Task: estimate the DFT (PBE) result for Ga3Au3Hf2 (space group Amm2) (remark: doubtful: it includes the strain energy of another functional's geometry).
Answer: ΔHf -0.36 eV atom⁻¹